Compound & Symmetry & System & Functional & Remark & VBM depth below vacuum [eV] & expt. \\
\hline
(010) orthorhombic KAuSe surface & Cmcm & 8.1 Å thick layer & DFT-HSE06 & - & 5.04 & - \\
(010) monoclinic Mg$_{2}$C$_{3}$ surface & C2/m & 14.0 Å thick layer & HSE03 & - & 4.47 & - \\
(110) alpha-LiMgN surface & F$\bar{4}$3m & 5.3 Å thick layer & DFT-PBEsol & - & 3.99 & - \\
PuBr3-type NdBr$_{3}$ & - & nanosheet, 1 layer thick & rVV10+SOC & - & 6.67 & - \\
(010) orthorhombic RaAg$_{2}$SnS$_{4}$ surface & I222 & 3.6 Å thick layer & DFT-r2SCAN & - & 5.94 & - \\
(11$\bar{2}$0) trigonal BaIrAlO$_{6}$ surface & P312 & 5.1 Å thick layer & DFT-r2SCAN & - & 6.19 & - \\
Cu2SiSeTe2 & Cmc21 & (010) surface, 3.5 Å film & DFT-PBEsol & - & 4.83 & - \\
(11$\bar{2}$0) rhombohedral ordered Hg$_{0.75}$Zn$_{0.25}$Se$_{0.5}$Te$_{0.5}$ surface & R3m & 8.8 Å thick layer & DFT-PBEsol & - & 5.17 & - \\
MgCd$_{2}$Cl$_{6}$ & - & nanosheet & DFT-PBEsol & - & 7.89 & - \\
CaHSBr & P63mc & (11-20) surface, 8.7 Å film & DFT-r2SCAN & - & 6.59 & - \\
(100) monoclinic RbAgO$_{2}$ surface & C2/c & 13.1 Å thick layer & HISS & - & 5.96 & - \\
(010) monoclinic Ba$_{2}$CaIn$_{2}$Sb$_{4}$ surface & C2/m & 5.1 Å thick layer & rev-vdW-DF2 & - & 3.62 & - \\
(001) Gd2S3-type Y$_{2}$O$_{3}$ surface & - & 19.2 Å thick layer & DFT-PBEsol & - & 3.96 & - \\
SrZn2As2 & I4/mmm & (100) surface, 8.0 Å film & DFT-HSE06 & - & 4.08 & - \\
rhombohedral SiC & R3m & nanosheet, 1 layer thick & DFT (LDA) & - & 5.27 & SiC (phase not stated): ionisation energy 6.46 eV (p-type; sum of electron affinity and band gap) \\
(11$\bar{2}$0) trigonal TlCrVI$_{6}$ surface & P312 & 14.2 Å thick layer & DFT (LDA) & - & 5.03 & - \\
HfSnPtSe$_{6}$ & - & substitutional Pb impurity at the Sn site in a sheet, substituted fraction x = 1/4 & MS1 & - & 5.94 & - \\
(100) orthorhombic LaSeCl surface & Pnma & 11.3 Å thick layer & DFT-PBEsol & - & 5.70 & - \\
MgGaAs & C2 & (100) surface, 11.1 Å film & DFT-HSE06 & - & 4.56 & - \\
triclinic ZrS$_{2}$IBr & P$\bar{1}$ & nanosheet, 2 monolayers & HSE06+D3 & - & 6.68 & - \\
(110) orthorhombic Al$_{2}$Se$_{3}$ surface & Imm2 & 14.5 Å thick layer & DFT-r2SCAN & - & 6.43 & - \\
(001) monoclinic Zn$_{2}$WO$_{4}$ surface & C2/c & 6.5 Å thick layer & DFT-r2SCAN & doubtful: the cells may differ in a second way, such as a distortion that only some of them made, so their differences needn't come from the stated change & 5.28 & - \\
(11$\bar{2}$0) trigonal CsInBiH surface & P3m1 & 7.1 Å thick layer & DFT-r2SCAN & - & 3.68 & - \\
(100) orthorhombic CdGaNO surface & Pca2$_{1}$ & 11.6 Å thick layer & DFT-r2SCAN & - & 5.52 & - \\
(110) cubic Cs$_{2}$InCrI$_{6}$ surface & Fm$\bar{3}$m & 16.6 Å thick layer & HISS & not the ground state & 6.27 & - \\
(010) monoclinic ordered Mg$_{0.2}$Cd$_{0.4}$Zn$_{0.4}$S surface & Cm & 7.9 Å thick layer & GAM & - & 6.23 & - \\
MgF$_{2}$ & - & (110) surface slab, ~10 Å thick, outermost F replaced by Br & DFT (LDA) & - & 4.98 & - \\
(11$\bar{2}$0) rhombohedral ordered SnS$_{0.2}$Te$_{0.8}$ surface & R$\bar{3}$m & 6.6 Å thick layer & DFT-r2SCAN & - & 4.39 & - \\
(001) orthorhombic BaCdO$_{2}$ surface & Pnma & 17.9 Å thick layer & DFT-HSE06 & - & 6.04 & - \\
(001) orthorhombic Ca$_{3}$TaN$_{3}$ surface & Cmcm & 12.7 Å thick layer & N12 & - & 2.80 & - \\
(101) tetragonal BaCaPb surface & P4/nmm & 4.4 Å thick layer & DFT-PBEsol & - & 2.45 & - \\
In4AlAs3Sb2 & Cm & (010) surface, 8.7 Å film & DFT (LDA) & - & 4.93 & - \\